Q: What does r2SCAN + Boltzmann transport with a constant relaxation time give for cubic ZrRu3C [Pm-3m] (r2SCAN-relaxed structure) (remark: this method missed its lab check on Hall coefficients for a constant mean free path; the mean Hall coefficient's sign depends on the scattering that is assumed)?
A: The ordinary Hall coefficient R0 in the weak-field limit at 295 K (negative for electron-like carriers) is 2.04 ×10⁻¹⁰ m³/C.